First-principles data

Crystal; System; Theory; Remark; Effective coordination number in cation layer 2 (counted from the face with the higher vacuum level)
substrate-free Hf0.5Zr0.5O2 film 6 cation layers thick, cut parallel to the (010) plane of the monoclinic P21/c crystal; Hf and Zr in alternate planes, with 1 × (3 O replaced by 2 N) on each face per 27 Å² cell; r²SCAN+rVV10; not checked against measurements; 6.8